Task: estimate the WC result for HfPtGe (hafnium platinum germanide) [P6₃mc].
Answer: near-Fermi-level density of states (DOS, window half-width ≈ 0.2 eV) 0.250 states/eV per atom

Task: estimate the SevenNet-0 (machine-learned potential) result for MnRh2Pt6 [C2/m] (remark: not the ground state).
Answer: G_VRH 45.35 GPa, isotropic Young's modulus in the Voigt–Reuss–Hill (VRH) scheme 126.5 GPa, Poisson's ratio (Hill) 0.395, polycrystalline P-wave velocity 3.846 km s⁻¹, transverse elastic wave velocity in the polycrystal 1.603 km s⁻¹ and Debye temperature (elastic) 219.1 K

Q: What does r2SCAN meta-GGA give for Hg3Zn4Te7 [R3m]?
A: The average volume per atom is 31.5 Å³ per atom.

Task: estimate the r2SCAN meta-GGA result for Nb₃Cr₃C₂N₄ [P3m1].
Answer: near-Fermi-level density of states (DOS, window half-width ≈ 0.4 eV) 0.404 states/eV per atom, spin polarisation near the Fermi level 27.61 % and maximum atom-resolved spin moment 2.609 μB

Task: estimate the r2SCAN meta-GGA result for LiCdInSe3 [Cm] (+3% biaxial strain in the (010) plane, other dimensions held).
Answer: E_strained − E_unstrained 12.09 meV/atom and average in-plane stress (tensile positive) 2.220 GPa

Task: estimate the GGA-PBEsol result for Y₂Cu₄Bi₅ intermetallic [I4/mmm] (using the Y₂Cu₄Sb₅ cell parameters).
Answer: calculated band-gap energy 0.00 eV

Task: estimate the r2SCAN meta-GGA result for CaAg6Sb2 [P4/mmm].
Answer: density ρ 7.941 g cm⁻³, mean NN distance 2.916 Å, cell length a 4.277 Å, c-axis lattice parameter 10.64 Å and average nearest-neighbor distance at the 5-coordinate Sb site 2.882 Å

Q: What does mBEEF give for MnGa6 [Cmcm]?
A: The near-Fermi-level density of states (DOS, window half-width ≈ 0.4 eV) is 0.316 states/eV per atom.

Task: estimate the r2SCAN meta-GGA result for RbPdF₆ (rubidium palladium fluoride) [R3̄m].
Answer: E_form -1.78 eV atom⁻¹

Q: What does r2SCAN meta-GGA give for Pt₂Ag₃ intermetallic [I4/mmm] (remark: without LO-TO splitting)?
A: The highest Γ-point phonon frequency is 175 cm⁻¹.

Q: What does r2SCAN meta-GGA give for PdCo₃GeSi₃ [R3] (under 20 GPa pressure)?
A: The cell length a is 6.208 Å, the c-axis lattice parameter is 7.809 Å, the density ρ is 8.413 g cm⁻³, the mean NN distance is 2.298 Å, the shortest Pd–X distance (X in the first shell) is 2.371 Å and the longest Pd bond length in the first coordination shell is 2.745 Å.

Task: estimate the HLE17 result for YTaN₂O [P3₂21].
Answer: electron effective mass 0.55 m_0

Task: estimate the rVV10 result for Cs2NbBr2I4 [I4/mmm] (remark: doubtful: it includes the strain energy of another functional's geometry).
Answer: E_form -1.42 eV atom⁻¹

Task: estimate the r2SCAN+D3(BJ) result for C₄H₁₂Si [Pnma] (under 8 GPa pressure).
Answer: calculated minimum direct band gap 6.921 eV

Q: What does PET-OMat-S (machine-learned potential) give for Zr₂PtSi₂ (zirconium platinum silicide) [Immm]?
A: The E_form is -1.05 eV atom⁻¹.

Q: What does AM05 give for Rb₂NaTa₃S₉ (rubidium sodium tantalum sulfide) [P3̄m1]?
A: The near-Fermi-level density of states (DOS, window half-width ≈ 0.4 eV) is 0.324 states/eV per atom.

Task: estimate the GAM result for Y₆Cu₄AgAu intermetallic [I4/mmm].
Answer: near-Fermi-level density of states (DOS, window half-width ≈ 0.4 eV) 0.939 states/eV per atom

Q: What does PET-MAD-S 1.6 (machine-learned potential) give for LiBaPb3B3N6 [R-3m]?
A: The stiffness matrix element C44 is 28.01 GPa, the Poisson's ratio (Hill) is 0.336, the polycrystalline P-wave velocity is 4.111 km s⁻¹, the transverse elastic wave velocity in the polycrystal is 2.046 km s⁻¹ and the Debye temperature (elastic) is 275.6 K.

Task: estimate the GGA-PBEsol result for LaHg2Zn [Fm-3m].
Answer: average volume per atom 23.2 Å³ per atom

Q: What does EAM (force field) give for TiPtAg₂ intermetallic [P2₁/m] (remark: without LO-TO splitting)?
A: The highest Γ-point phonon frequency is 232 cm⁻¹.

Task: estimate the Stillinger-Weber (force field) result for Zn3Hg2STe4 [R3m].
Answer: bulk elastic modulus 52 GPa

Task: estimate the PET-OMAD-S (machine-learned potential) result for ordered CuSn₀.₅Si₀.₅P₂ [Aem2].
Answer: average volume per atom 19.0 Å³ per atom

Q: What does r2SCAN meta-GGA give for Pd₂Au₃In₃ intermetallic [P6̄2m]?
A: The near-Fermi-level density of states (DOS, window half-width ≈ 0.2 eV) is 0.203 states/eV per atom.

Q: What does r2SCAN meta-GGA give for PdNb2O6 [C2/m]?
A: The average volume per atom is 12.6 Å³ per atom.